Calculated properties

At the DFT (r2SCAN) level, an O atom (bonded to 3 In and 1 Zn; 3.38 Å from the defect) at an O vacancy (charge 0; the missing O was bonded to 1 In, 1 Ga and 2 Zn; nearest metals In at 1.7 Å, Zn at 1.9 Å, Zn at 2.2 Å, Ga at 2.6 Å and In at 3.6 Å) in In-Ga-Zn oxide (amorphous, 3:2:1 metal atomic ratio) (remark: such values missed their lab check; a learned potential made the glass; includes a lasting rearrangement of the glass) shows a ¹⁷O NMR quadrupolar coupling parameter C_Q of -2.72 MHz and a η (EFG) of 0.73.
At the r2SCAN ΔSCF on r2SCAN+rVV10 geometries level, a C atom (in C3H9O4Si; bonded to 3 H and O) of the adsorbed product of the step O-SiHMe(OEt)* + O3 → O-SiH(OEt)(OOOMe)* (earlier: SiHMe(OEt)2 binds at O-H and loses OEt as EtOH) on α-cristobalite SiO2 (101) with silanol number αOH = 4.9 nm⁻² (single silanols) (coverage 0.61 per nm²) (remark: not checked against measurements; the product may have lower forms) shows a core-level C 1s binding-energy shift (relative to C bonded to 3 H and Si in gaseous SiHMe(OEt)2) of 1.88 eV, an initial-state part of the C 1s shift (relative to C bonded to 3 H and Si in gaseous SiHMe(OEt)2) of 2.24 eV and a final-state (screening) part of the C 1s shift (relative to C bonded to 3 H and Si in gaseous SiHMe(OEt)2) of -0.36 eV.
At the HSE06 band edges on the r2SCAN+rVV10 line-up level, ferroelectric t-PbZr0.5Ti0.5O3(001) (space group P4mm) between O-terminated IrO2(101) electrodes in short circuit (11 cation planes thick, ending in (Zr,Ti)O2, ordered alloy, rutile IrO2 strained to fit the film, abrupt single-domain model) (remark: this method missed its lab check; the electrode is strained by up to 5.9%; an electrode reconstructed) shows an electron barrier Φe at the interface with negative bound polarization charge of 2.28 eV, an EC − EF at the interface that the polarisation points towards of 1.13 eV, a hole Schottky barrier height with polarization pointing away from the interface of 1.25 eV and a depth of the valence-band maximum below the electrode Fermi level (P toward the interface) of 2.40 eV.
According to ωB97X-D3(BJ), the gas-phase ligand exchange InCl3 + SiF4 → InCl2F + SiClF3 has a ΔrS(298 K, 1 bar) of 23.8 J/(mol K) and a ZPE contribution to the enthalpy of reaction of -1.8 kJ mol⁻¹.
At the r2SCAN on HSE06 geometries level, a Ga-for-Si substitution neighboring a Be-for-Si substitution in 4H-SiC (4H polytype, charge 0, spin 1/2, on the hexagonal site of Si and the hexagonal site of Si, about C1 symmetry, nucleus: C with 1 Be at 1.83 Å, 2 Si at 1.84 to 1.86 Å and 1 Ga at 2.09 Å, 3.1 Å from the atom with the most spin) (remark: not fully relaxed; probably depends on the cell's size; in a test radical the isotropic part was over 25% off the all-electron value) shows an isotropic HFCC for ¹³C of 11.5 MHz and a dipolar part of the ¹³C hyperfine interaction, (A∥ − A_iso)/2 of 6.77 MHz.
At the r2SCAN+rVV10 level, single Sc atom on freestanding InSe monolayer with one Se vacancy in the top Se layer (at the transition state for passing through) shows a height above the mid-plane of the sheet of 1.72 angstrom, an electrons lost by Sc according to Bader charge analysis of 1.49 e, a local magnetic moment on the Sc atom from Hirshfeld partitioning of 0.31 μ_B, a total spin moment of the cell of 1 μ_B, a shortest Sc-Se distance of 2.43 angstrom and a shortest Sc-In distance of 2.87 angstrom.
At the PBE0-D3(BJ)//ωB97X-D3(BJ) level, the gas-phase protolysis AlH(CH3)2 + CH3CH2OH → Al(CH3CH2O)(CH3)2 + H2 shows a H(products) − H(reactants) at 298 K of -126.3 kJ mol⁻¹.
At the HISS level, O interstitial in low-density amorphous InGaZnO4 (5.53 g/cm³) (at a site where it rests at charge 0 as a peroxide ion, with O bonded to Zn at 1.96 Å, In at 2.13 Å, and O bonded to In at 2.18 Å, In at 2.24 Å, In at 2.33 Å, Fermi level at the conduction band minimum, against ½O2) (remark: a learned potential made the glass; not checked against measurements, and a related check on crystals missed; a single hole may be bound too weakly; one site in one model; includes a lasting rearrangement of the glass) shows a formation energy in charge state -1 of -0.45 eV.
At the RPBE//rev-vdW-DF2 level, SiH2Cl2* → SiHCl2* + H* on Co-precovered, Si-terminated CoSi2(111) (5.4 Co/nm²) (1.12 nm² cell) shows an ETS − E(separately adsorbed products) of 0.05 eV and an apparent activation barrier, referenced to the gas-phase reactant of -1.39 eV.
According to DFT (r2SCAN), an O vacancy holding one H in amorphous In-W oxide (In:W = 5:1) (mean over sites) (remark: a learned potential made the glass; not checked against measurements; in r2SCAN it would probably ionise first at some sites) has a min. single-hop energy barrier for hydroxyl formation from H bound to metal, charge state +1 of 1.13 eV and a smallest activation energy for an elementary H jump between metal cations, charge state +1 of 1.22 eV.
At the rev-vdW-DF2//r2SCAN+rVV10 level, the reaction Si2H6(g) → SiH3* + SiH3* (dissociative adsorption; SiH3 goes to the Ga atom and SiH3 to the As atom) at two bonded surface atoms (bare Ga and bare As) on clean (110) surface of GaAs (1.35 nm² cell) (remark: not checked against measurements) shows an E_ads of the unreacted molecule (negative = bound) of -0.38 eV and an energy of reaction, from isolated reactants to product of -0.87 eV.
At the r2SCAN on r2SCAN+rVV10 geometries level, the 6-cation-layer free-standing (0001) slab of hexagonal wurtzite GaN (P63mc) (2×2 cell, with 1 × (F⁻ added on the positive face and H⁺ added on the negative face) per 35 Å² cell) (remark: not checked against measurements; the relaxation didn't fully converge; unsure, as the film's gap is nearly or fully closed in r2SCAN+rVV10; without spin, though a triplet is lower in r2SCAN+rVV10; includes the effect of the field from its faces' net charge; it may have no barrier to the lower form; only metastable) shows a slab energy in excess of the bulk crystal and free HF at 0 K, divided by the total area of both surfaces of 2.056 J/m², an excess energy over bulk wurtzite (space group P63mc) and isolated HF at 0 K of 375.7 meV per cation and an energy of reaction of the pristine film with HF, per charge pair formed on its faces (negative if exothermic) of -5.440 eV.
According to HSE06-D3(BJ)//r2SCAN+rVV10, the etch step *MgCl + HCl(g) → *MgCl-Cl + H (on 1 O) (HCl splitting its H-Cl bond; once the site has reacted with 1 HCl) on bare (100) surface of MgO (1.41 nm² cell) has a calculated Eg of the thin slab before reaction, surface states included of 4.89 eV, a highest occupied level of the slab relative to the vacuum level before reaction of -6.98 eV and an E_LUMO − E_vac of the slab before reaction of -2.09 eV.
According to HISS, an Ir-for-Si substitution in zinc-blende Si0.5Ge0.5 (space group F-43m, no. 216) (an ordered alloy, net spin 0 μB at charge +1 and 1 μB at charge 0) (remark: such values missed their lab check) has a reorganisation energy λ for q = +1, starting at the q = 0 equilibrium geometry of 0.14 eV, a Huang–Rhys factor on the q = +1 potential energy surface, starting from the q = 0 structure of 9.8, an effective mode energy in charge state +1, one-dimensional +1/0 configuration coordinate of 14 meV, a reorganisation energy λ for q = 0, starting at the q = +1 equilibrium geometry of 0.14 eV, a Huang–Rhys factor on the q = 0 potential energy surface, starting from the q = +1 structure of 9.9 and an effective mode energy in charge state 0, one-dimensional +1/0 configuration coordinate of 14 meV.
According to RPBE on r2SCAN geometries, vacancy-mediated migration of Ru in cubic RhAl (space group Pm-3m, no. 221) (starting from Ru on Al's site and a vacancy of Al, whose lowest pair has Ru moved to Rh's site) (remark: not checked against measurements; the host rearranges differently round the pair and the lone vacancy) has a solute–vacancy binding energy (positive = attractive) of 0.38 eV.
At the rev-vdW-DF2//r2SCAN+rVV10 level, the reaction N2H4(g) → N2H3* + H* (dissociative adsorption; N2H3 goes to the Al adatom and H to the N rest atom) at an adatom and the nearest rest atom (bare Al and bare N) on clean AlN(000-1)-2×2 with Al adatoms (1.00 nm² cell) (remark: r2SCAN+rVV10 missed its lab check on barriers) shows an Ea from the adsorbed state of 0.46 eV, an ETS − E(separated reactants) of -1.56 eV and a backward reaction barrier of 1.37 eV.
At the r2SCAN+rVV10 level, the reaction Si-O + HCl → Si-Cl + H-O of one molecule with one Si-O bond in amorphous HfSiO4 (at one 1.62 Å bond picked as typical, with the attacked Si bonded to 4 O, and the leaving O to 2 Si at an angle of 138° to the bond, with the molecule beside it, before it reacts) (remark: a learned potential made the glass; other bonds change too) shows an attacked-Si Bader charge of 3.26 e, a QTAIM charge of the leaving O atom of -1.59 e, a QTAIM charge of the molecule's Cl atom of -0.45 e and a net Bader charge on the transferring H of 0.43 e.
According to HSE06 on r2SCAN geometries, H-doped MgZnO2 (Pmc2₁), 3.12% H_O, 1.3×10²¹ cm⁻³ (ordered alloy, periodic array of neutral dopants, site beside 2 Mg and 2 Zn, at the undoped r2SCAN lattice, site symmetry m, no spin-orbit coupling) (remark: this method missed its lab check; another form is close in energy, and other methods may prefer it) has a calculated shift in band-gap energy when the undoped host is given as many electrons, balanced by a uniform positive background charge of -0.164 eV, an increase in the optical gap ΔEg,opt (undoped host, equal electron density in jellium) of 0.994 eV, a conductivity effective mass of the undoped host with an equal electron concentration in jellium of 0.473 m₀ and an unscreened ħω_p (undoped host, same electron count, jellium background) of 1.96 eV.
According to ωB97M-V//ωB97X-D3(BJ), the gas-phase dissociation Ru(acac)2(cod)⁺ → Ru(acac)2 + cod⁺ (acac: acetylacetonato, cod: 1,5-cyclooctadiene) (remark: not checked against measurements) has an energy change on dissociation at 0 K of 4.37 eV.
At the hybrid DFT (HSE06) level, a C vacancy near the interface of SiO2 on the polar faces of 4H-SiC (model 3) (5.8 Å into the 4H-SiC from interface 2, the C face, (000-1), of 4H-SiC against SiO2, at a site bonded to 4 Si) (remark: one site in one model; this method missed its lab check) shows a disproportionation energy U_eff for 2 D^q → D^(q+1) + D^(q−1), q = +1 of 0.10 eV, a disproportionation energy U_eff for 2 D^q → D^(q+1) + D^(q−1), q = 0 of 1.25 eV and a disproportionation energy U_eff for 2 D^q → D^(q+1) + D^(q−1), q = -1 of -0.08 eV.
According to r2SCAN on r2SCAN+rVV10 geometries, a free-standing (-111) film of 6 cation layers cut from monoclinic (P21/c) ZrO2 (with 2 H2O taken up on each face, doped with 1 Si for Zr per 44 Å² cell, dopants in the middle layers) (remark: not checked against measurements; sensitive to the arrangement of H) has an absolute difference in vacuum-level step between the doped and undoped films of 0.46 eV.
According to DFT-PBEsol, polar orthorhombic (Pca21) Hf0.5Zr0.5O2 with Ca on 3.12% of the cation sites and Ta on 6.25% of the cation sites (stress-free, one quasi-random Zr15Hf14Ta2CaO64 cell, single domain, axis 1 the long one and 3 along the polarization as counted from fluorite) (remark: not checked against measurements) has a stiffness tensor element c11 of 368 GPa, a stiffness tensor element c22 of 378 GPa, a stiffness tensor element c33 of 367 GPa, a stiffness tensor element c23 of 126 GPa, a stiffness tensor element c13 of 113 GPa and a stiffness tensor element c12 of 146 GPa.
According to hybrid DFT (HSE06), a vanadium-for-Al substitution in tetragonal ordered AlSb0.5As0.5 (space group P-4m2, no. 115) (an ordered alloy) (remark: this method missed its lab check on levels) has a ZPL for capture of a valence-band hole (initial charge state -1) of 0.98 eV, a reorganisation energy λ for hole capture by a centre of charge -1 of 0.20 eV, an average phonon energy for hole capture in charge state -1 of 27 meV, a lower bound on the Huang–Rhys factor S for hole capture in charge state -1 of 7.2, a classical energy barrier for hole capture by multiphonon emission at charge -1 of 0.78 eV and an emission maximum assuming radiative hole capture by a center of charge -1 of 0.78 eV.
According to ωB97M-V//r2SCAN+rVV10, the reaction Mn(OCH3)* + Cl* → Mn vacancy + MnCl(OCH3)(g) at a top Mn atom (originally bonded to 5 Cl) on MnCl2(10-14) (1.58 nm² cell) (remark: not checked against measurements) has an E_des of the etch product of 3.53 eV.
According to DFT (r2SCAN), Ge on Si's site next to S on Si's site in diamond cubic Si (space group Fd-3m) (net spin 1 μB at charge +1 and 0 μB at charge 0) (remark: such energies were too low in their lab check) has a vertical emission energy for radiative capture of an electron by the defect in charge state +1 of 0.13 eV, a vertical electron photoionization energy of the defect in charge state 0 of 0.19 eV, a vertical PL energy, valence band hole captured by the defect at q = 0 of 0.59 eV and a vertical absorption energy for exciting a valence band electron to the defect at charge +1 of 0.64 eV.
According to HSE06-D3(BJ)//r2SCAN+rVV10, the etch step (*N)SiF3 + HCl(g) + H2O(g) → *NH + H2O(g) + SiClF3(g) (HCl breaking the last Si-N back bond, with H2O as the proton's relay; once the site has reacted with 2 HF; the site also has a dative bond) on β-Si3N4(0001) surface with 6.0 NH2 and 6.0 NH groups per nm² (1.50 nm² cell) (remark: not checked against measurements; other bonds change too; the reference surface relaxed to a lower form) has a reaction energy from the separated reactants to the separated products of 0.03 eV.
According to rev-vdW-DF2, SiH3Cl adsorbed on Si-terminated IrSi(011) (axes b < a < c) carrying 7.6 preadsorbed Si per nm² (1.57 nm² cell) (remark: this method missed its lab check on clean surfaces) has an adsorbate binding energy (negative = attractive) of -0.40 eV.
At the DFT (LDA) level, parallel-stacked bilayer MoSi2N4 (AbBcBbA BcCaCcB) (at -4% biaxial strain, sites lettered from the bottom, anions in capitals) (remark: not checked against measurements) shows a valence-band maximum (VBM) vs. vacuum above the slab of -6.075 eV and a conduction band minimum relative to the top vacuum level of -3.449 eV.
According to harmonic transition-state theory on rev-vdW-DF2, the reaction Ti(N(CH3)2)3(Cp)* + H* → Ti(N(CH3)2)2(Cp)* + HN(CH3)2* on Si/Ti-terminated C54-TiSi2(131) (axes a < b < c) (remark: this method missed its lab check on barriers; only an estimate, as no saddle converged) has a log10 of the backward rate constant in site⁻¹ s⁻¹ at 300 °C and unit coverages of -13.9.
According to DFT (r2SCAN), interstitial N (N_i) diffusion in hexagonal TiB2 (space group P6/mmm, no. 191) (at the highest saddle for diffusion within the (001) plane, N next to 1 B) has a lower local-mode energy ħω_⊥ of nitrogen transverse to the path (frozen host) of 91 meV and a higher vibrational energy ħω of N perpendicular to the migration path (host atoms fixed) of 99 meV.
At the RPBE//rev-vdW-DF2 level, CH3CHI adsorbed on the Ru(0001) surface precovered with 2.9 × 10^14 CH2CHCH2/cm² (1.02 nm² cell) (remark: the same calculation in rev-vdW-DF2 missed its lab check on clean surfaces; an adsorbed state may be short-lived) shows an E_f [CH4(g)/HI(g)/H2(g) reference] of 2.85 eV and a weakening of adsorption relative to the clean surface (positive if weaker) of -0.48 eV.
At the G0W0@ωB97X-D3(BJ)//ωB97X-D3(BJ) level, gaseous Mo(MeCp)(CO)2 (name: dicarbonyl(methylcyclopentadienyl)molybdenum) (remark: not checked against measurements) shows an IE of occupied level 19, numbered from the top with degenerate levels merged of 17.9 eV, an IE of occupied level 20, numbered from the top with degenerate levels merged of 18.0 eV, an IE of occupied level 21, numbered from the top with degenerate levels merged of 18.0 eV, an IE of occupied level 22, numbered from the top with degenerate levels merged of 18.4 eV, an IE of occupied level 23, numbered from the top with degenerate levels merged of 21.8 eV and an IE of occupied level 24, numbered from the top with degenerate levels merged of 22.8 eV.